DFT results

intermetallic HfAu2Ga in P4/mmm, No. 123
functional: r2SCAN+SOC
density of states within about 0.2 eV of the Fermi level: 0.629 states/eV per atom
mean Fermi velocity: 5.159 10⁵ m/s

lanthanum lutetium yttrium oxide LaLuY2O6 in Pm, No. 6
functional: r2SCAN+D3(BJ)
mean electronic relative permittivity: 4.242
long-wavelength refractive index (mean over directions): 2.060

ordered Sn0.5Ge1.5C in P3m1, No. 156, +0.8% (0001) biaxial strain
functional: PET-OMAD-S (machine-learned potential)
energy relative to the unstrained cell: 1.396 meV/atom
mean in-plane stress, positive in tension: 1.656 GPa

ordered Sc0.5In0.25Al0.25N in P2/m, No. 10, uniaxially strained by +2.4% along [100]
functional: PBEsol
volume: 11 Å³/atom

intermetallic Y3Ru2Ni in P4/mmm, No. 123
functional: PBEsol
volume: 19 Å³/atom

Cu2HgSiSeTe3 in Cm, No. 8, uniaxially strained by -2.4% along [100]
functional: r2SCAN
remark: without LO-TO splitting
highest zone-center phonon frequency: 374 cm-1

Ca2NBr (calcium nitride bromide) in R3m, No. 160
functional: PBEsol
bulk modulus: 59 GPa

potassium sodium bromide K2NaBr3 in Immm, No. 71
functional: rev-vdW-DF2
remark: doubtful: it includes the strain energy of another functional's geometry
formation energy: -1.9 eV/atom